r²SCAN gives rhombohedral TaSc2LiO6 (R3) a formation energy from the elements of -3.37 eV atom⁻¹.
optB88-vdW predicts that cubic MnTi3Co4 (Im-3m) has a DOS near EF (about ±0.2 eV) of 0.948 states/eV per atom, a DOS spin polarization near EF of 6.99 % and a maximum atom-resolved spin moment of 3.056 μ_B.
PET-OMAD-S (machine-learned potential) gives AgCu2Zn4 (I4/mmm) an elastic stiffness constant C44 of 18.52 GPa and a ν_VRH of 0.382.
PET-OMat-S (machine-learned potential) predicts that PdIrGe (P63mc) has an atomic volume of 15.5 A^3/atom.
vdW-DF3-opt2 predicts that monoclinic V3NbTa2AsP5 (Cm) has a DOS near EF (about ±0.4 eV) of 0.363 states/eV per atom.
LDA predicts that triclinic Ga2MgSe3Te (P1) ([010] axis strained uniaxially by +1.5%) has an energy difference ΔE with respect to the unstrained lattice of 0.580 meV/atom and a uniaxial stress σ (positive in tension) of 0.491 GPa.
HISS predicts that Ni2TaPO7 (Cm) (remark: not the ground state) has a calculated VBM–CBM gap of 5.88 eV.
GGA-PBEsol gives monoclinic Zn3Mg2S2SeTe2 (Cm) an atomic volume of 24.6 A^3/atom.
BEEF-vdW predicts that hexagonal WZrS4 (P-6m2) has a DOS near EF (about ±0.2 eV) of 0.314 states/eV per atom.
HSE predicts that CdMg2Zn2STe4 (Cm) has a calculated VBM–CBM gap of 2.19 eV.
WC gives orthorhombic Hf2N2Se (Immm) a direction-averaged hole mass mh (harmonic mean) of 0.279 m_0.
HSE gives monoclinic CdBa2B2O6 (C2/m) ([010] axis strained uniaxially by +3%) a calculated VBM–CBM gap of 5.08 eV.
PET-OMat-S (machine-learned potential) predicts that orthorhombic SnGe2N4 (Imma) has a lowest zone-center optical phonon frequency (negative if imaginary) of 104.8 cm^-1, an average lattice thermal conductivity at 300 K of 20.96 W/(m K) and a directionally averaged lattice thermal conductivity at 300 K without isotope scattering of 21.91 W/(m K).
HSEsol gives tetragonal LiMoTa2 (P4/mmm) (lattice fixed to that of Ta2MoZn) a calculated VBM–CBM gap of 0.00 eV.
r²SCAN gives trigonal TiSi2C3 (P3m1) a formation energy from the elements of -0.27 eV atom⁻¹.
HSE12 predicts that VRh3 (Pm-3m) (+1.5% uniaxial strain along [111], other dimensions held) has a DOS near EF (about ±0.2 eV) of 0.345 states/eV per atom, an average electron speed at the Fermi level of 6.893 10⁵ m/s, an energy difference ΔE with respect to the unstrained lattice of 5.395 meV/atom and a uniaxial stress σ (positive in tension) of 8.606 GPa.
r²SCAN predicts that monoclinic Zn2Au2Cs2Te3Se (Cm) has a direction-averaged hole mass mh (harmonic mean) of 0.617 m_0, a maximum phonon frequency at Γ (simulation cell) of 213.1 cm^-1 and an enthalpy of mixing ΔH_mix from the Cmme end members CsAuZnSe2 and CsAuZnTe2 of 3.941 meV/atom.
PET-MAD-S 1.6 (machine-learned potential) gives cubic AlWNb6 (Pm-3) a formation energy from the elements of -0.09 eV atom⁻¹.
r²SCAN predicts that rhombohedral NiInF6 (R-3) ([0001] axis strained uniaxially by +1.5%) (remark: doubtful: two programs disagree under PBEsol) has a lattice parameter along the a axis of 5.036 Å.
HSE06+BSE predicts that orthorhombic CaO2 (Immm) has an electron–hole binding energy of the lowest direct excitonic state of 2.234 eV.
HSE predicts that cubic PdScAs (F-43m) has a formation energy from the elements of -1.27 eV atom⁻¹.
r²SCAN gives orthorhombic ZnHg2CdTe4 (Amm2) an electron effective mass of 0.03 m_0.
r²SCAN predicts that tetragonal CaAgCsH4 (I4mm) has an atomic volume of 20.3 A^3/atom.
Stillinger-Weber (force field) predicts that tetragonal Cd2Hg2Se3Te (P-4m2) has a B0 of 49 GPa.